Calculated properties

compound  space group  theory  ρ [g/cm3]  formation energy ΔEcp relative to the most competing phases [meV atom⁻¹]  cohesive energy [eV per atom]
Ba₃HfO₈Sc₂  P4/mmm, No. 123  r2SCAN  6.26  31  6.58